Calculated properties

Crystal; Case; Theory; Result
gas-phase reaction RuCp(allyl)(CO) + NH3 → RuCp(NH2)(CO) + propene; -; PBE0-D3(BJ); "imaginary frequency of the transition state (absolute value) 1046 cm^-1; R_TS(N-H) for bond breaking 1.418 Å; R_TS(Ru-C) for bond breaking 3.407 Å; TS C-H bond distance (bond being made) 1.286 Å; TS Ru-N bond distance (bond being made) 2.079 Å"
the gas-phase reaction Y(dmap)3 + H2O → Y(OH)(dmap)2 + Hdmap; dmap: 1-dimethylamino-2-propoxo; PBE0-D3(BJ); "imaginary frequency of the transition state (absolute value) 393 cm^-1; R_TS(O-H) for bond breaking 1.304 Å; R_TS(Y-O) for bond breaking 2.385 Å; TS O-H bond distance (bond being made) 1.124 Å; TS Y-O bond distance (bond being made) 2.337 Å"
gas-phase reaction Ir(C5Me5)(C2H4)2 + NH3 → Ir(NH2)(C2H4)2 + C5Me5H; -; ωB97M-V; "imaginary frequency of the transition state (absolute value) 896 cm^-1; R_TS(N-H) for bond breaking 1.443 Å; R_TS(Ir-C) for bond breaking 3.223 Å; TS C-H bond distance (bond being made) 1.253 Å; TS Ir-N bond distance (bond being made) 2.061 Å"
gas-phase reaction V(OEt)4 + NH3 → V(NH2)(OEt)3 + EtOH; -; PBE0-D3(BJ); "imaginary frequency of the transition state (absolute value) 971 cm^-1; R_TS(N-H) for bond breaking 1.345 Å; R_TS(V-O) for bond breaking 2.052 Å; TS O-H bond distance (bond being made) 1.145 Å; TS V-N bond distance (bond being made) 2.055 Å"
the gas-phase reaction WO2I2 + NH3 → WO2I(NH2) + HI; -; PBE0-D3(BJ); "imaginary frequency of the transition state (absolute value) 205 cm^-1; R_TS(N-H) for bond breaking 1.219 Å; R_TS(W-I) for bond breaking 4.136 Å; TS I-H bond distance (bond being made) 1.953 Å; TS W-N bond distance (bond being made) 2.049 Å"
gas-phase reaction Se(OMe)2 → SeH(OMe) + HCHO; -; PBE0-D3(BJ); "imaginary frequency of the transition state (absolute value) 461 cm^-1; R_TS(C-H) for bond breaking 1.315 Å; R_TS(Se-O) for bond breaking 2.204 Å; TS Se-H bond distance (bond being made) 1.775 Å"
the gas-phase reaction TiBr4 + HF → TiFBr3 + HBr; -; PBE0-D3(BJ); "imaginary frequency of the transition state (absolute value) 549 cm^-1; R_TS(F-H) for bond breaking 1.209 Å; R_TS(Ti-Br) for bond breaking 2.764 Å; TS Br-H bond distance (bond being made) 1.625 Å; TS Ti-F bond distance (bond being made) 1.943 Å"
gas-phase reaction Mo(O)HCl2 → MoOCl + HCl; -; PBE0-D3(BJ); "imaginary frequency of the transition state (absolute value) 894 cm^-1; R_TS(Mo-H) for bond breaking 2.614 Å; R_TS(Mo-Cl) for bond breaking 2.412 Å; TS Cl-H bond distance (bond being made) 1.324 Å"
gas-phase reaction Al(NEtMe)3 → AlH(NEtMe)2 + MeN=CHMe; -; PBE0-D3(BJ); "imaginary frequency of the transition state (absolute value) 575 cm^-1; R_TS(C-H) for bond breaking 1.736 Å; R_TS(Al-N) for bond breaking 1.960 Å; TS Al-H bond distance (bond being made) 1.719 Å"
gas-phase reaction GeH3(iBu) → GeH4 + Me2C=CH2; -; PBE0-D3(BJ); "imaginary frequency of the transition state (absolute value) 1086 cm^-1; R_TS(C-H) for bond breaking 1.820 Å; R_TS(Ge-C) for bond breaking 2.264 Å; TS Ge-H bond distance (bond being made) 1.738 Å"
gas-phase reaction SiMe3(nBu) → SiHMe3 + C4H8; C4H8: 1-butene; PBE0-D3(BJ); "imaginary frequency of the transition state (absolute value) 626 cm^-1; R_TS(C-H) for bond breaking 1.743 Å; R_TS(Si-C) for bond breaking 2.318 Å; TS Si-H bond distance (bond being made) 1.618 Å"
gas-phase reaction LaH3 + NH3 → LaH2(NH2) + H2; -; PBE0-D3(BJ); "imaginary frequency of the transition state (absolute value) 1106 cm^-1; R_TS(N-H) for bond breaking 1.365 Å; R_TS(La-H) for bond breaking 2.312 Å; TS H-H distance (new bond) 1.024 Å; TS La-N bond distance (bond being made) 2.387 Å"
gas-phase reaction SiH3(NHEt) → SiH2 + EtNH2; -; PBE0-D3(BJ); "imaginary frequency of the transition state (absolute value) 1560 cm^-1; R_TS(Si-H) for bond breaking 1.620 Å; R_TS(Si-N) for bond breaking 1.867 Å; TS N-H bond distance (bond being made) 1.377 Å"
gas-phase reaction SiH2(NHtBu)2 → Si(NHtBu)2 + H2; -; PBE0-D3(BJ); "imaginary frequency of the transition state (absolute value) 1135 cm^-1; shortest Si-H distance in the transition state (breaking bond) 1.527 Å; longest Si-H distance in the transition state (breaking bond) 1.709 Å; TS H-H distance (new bond) 1.093 Å"
the gas-phase reaction P(OiPr)3 → PH(OiPr)2 + Me2CO; -; PBE0-D3(BJ); "imaginary frequency of the transition state (absolute value) 404 cm^-1; R_TS(C-H) for bond breaking 1.286 Å; R_TS(P-O) for bond breaking 2.077 Å; TS P-H bond distance (bond being made) 1.694 Å"
the gas-phase reaction Sn(NEtMe)4 + H2S → Sn(NEtMe)3(SH) + HNEtMe; -; PBE0-D3(BJ); "imaginary frequency of the transition state (absolute value) 708 cm^-1; R_TS(S-H) for bond breaking 1.601 Å; R_TS(Sn-N) for bond breaking 2.109 Å; TS N-H bond distance (bond being made) 1.335 Å; TS Sn-S bond distance (bond being made) 4.130 Å"
gas-phase reaction TaBr5 + H2S → TaBr4(SH) + HBr; -; PBE0-D3(BJ); "imaginary frequency of the transition state (absolute value) 104 cm^-1; R_TS(S-H) for bond breaking 1.905 Å; R_TS(Ta-Br) for bond breaking 3.005 Å; TS Br-H bond distance (bond being made) 1.532 Å; TS Ta-S bond distance (bond being made) 2.498 Å"
the gas-phase reaction LaEt3 + NH3 → LaEt2(NH2) + C2H6; -; PBE0-D3(BJ); "imaginary frequency of the transition state (absolute value) 1296 cm^-1; R_TS(N-H) for bond breaking 1.297 Å; R_TS(La-C) for bond breaking 2.670 Å; TS C-H bond distance (bond being made) 1.484 Å; TS La-N bond distance (bond being made) 2.476 Å"
gas-phase reaction Zr(NMe2)(OMe)3 → ZrH(OMe)3 + MeN=CH2; -; PBE0-D3(BJ); "imaginary frequency of the transition state (absolute value) 184 cm^-1; R_TS(C-H) for bond breaking 1.975 Å; R_TS(Zr-N) for bond breaking 2.436 Å; TS Zr-H bond distance (bond being made) 1.947 Å"
the gas-phase reaction Nb(OiPr)5 → NbH(OiPr)4 + Me2CO; -; PBE0-D3(BJ); "imaginary frequency of the transition state (absolute value) 83 cm^-1; R_TS(C-H) for bond breaking 2.207 Å; R_TS(Nb-O) for bond breaking 2.393 Å; TS Nb-H bond distance (bond being made) 1.826 Å"
gas-phase reaction Sn(NEtMe)4 + NH3 → Sn(NH2)(NEtMe)3 + HNEtMe; -; PBE0-D3(BJ); "imaginary frequency of the transition state (absolute value) 1223 cm^-1; R_TS(N-H) for bond breaking 1.301 Å; R_TS(Sn-N) for bond breaking 2.227 Å; TS N-H bond distance (bond being made) 1.279 Å; TS Sn-N bond distance (bond being made) 2.265 Å"
gas-phase reaction AlCl2(NHEt) → AlCl2(NH2) + C2H4; -; PBE0-D3(BJ); "imaginary frequency of the transition state (absolute value) 829 cm^-1; R_TS(C-H) for bond breaking 1.810 Å; R_TS(N-C) for bond breaking 1.607 Å; TS N-H bond distance (bond being made) 1.116 Å"
gas-phase reaction InH3 + H2O → InH2(OH) + H2; -; PBE0-D3(BJ); "imaginary frequency of the transition state (absolute value) 1182 cm^-1; R_TS(O-H) for bond breaking 1.334 Å; R_TS(In-H) for bond breaking 2.054 Å; TS H-H distance (new bond) 0.967 Å; TS In-O bond distance (bond being made) 2.166 Å"
gas-phase reaction GaCp3 + H2O → GaCp2(OH) + CpH; -; PBE0-D3(BJ); "imaginary frequency of the transition state (absolute value) 985 cm^-1; R_TS(O-H) for bond breaking 1.344 Å; R_TS(Ga-C) for bond breaking 3.221 Å; TS C-H bond distance (bond being made) 1.321 Å; TS Ga-O bond distance (bond being made) 1.901 Å"